First-principles data

| Crystal | Space group | Case | Theory | Remark | Result |
|---|---|---|---|---|---|
| Al₂CuSc | P4/mmm, no. 123 | - | GGA-PBEsol | - | lowest optical phonon at the zone centre (negative if imaginary) 122.0 cm⁻¹ |
| Al₃Zn₂NiY₃ | P6̄2m, no. 189 | - | HSEsol | - | density of states within about 0.2 eV of the Fermi level 0.465 states/eV per atom |
| IrPd₅Mo₂ | Amm2, no. 38 | strained +1.12% in shear between [100] and [001] | SevenNet-0 (machine-learned potential) | without LO-TO splitting | highest zone-center phonon 201 cm⁻¹ |
| Sr₃SiO₅ | P4̄3m, no. 215 | - | AM05 | doubtful: it includes the strain energy of another functional's geometry | formation energy -2.96 eV per atom |